Formula, Space group, System, Functional, Remark, Smallest-magnitude principal value of the ¹⁴N hyperfine tensor [MHz], ¹⁴N A-tensor eigenvalue of intermediate magnitude [MHz], Largest-magnitude principal component of the nitrogen-14 hyperfine interaction [MHz], Part of the ¹⁴N hyperfine constant a_iso due to core-electron spin polarization [MHz]
wurtzite GaN, P63mc, "lithium at the gallium position paired with arsenic at the nitrogen position, charge +1, spin 1/2, about C1 symmetry, nucleus: N with 1 Li at 1.89 Å and 3 Ga at 1.90 to 1.93 Å, 2.75 Å from the atom with the most spin", HSE, "a lower, rearranged state exists", 17.6, 17.6, 42.4, -8.16
wurtzite AlN, -, "nitrogen vacancy paired with silicon at the aluminum position, charge +1, spin 1/2, about Cs symmetry, nucleus: N with 1 Si at 1.80 Å and 3 Al at 1.91 to 1.94 Å, 1.8 Å from the atom with the most spin", HSE, -, 16.1, 16.4, 23.5, -1.96